r2SCAN's bands fitted to HSE06's (with spin-orbit coupling) gives Zn2InGaO5 (P63/mmc) a HSE06 band gap of the underlying bands, including spin–orbit coupling of 3.05 eV.

r2SCAN0 gives Ba3La4O9 (R3, rhombohedral) a calculated band gap Eg of 5.30 eV.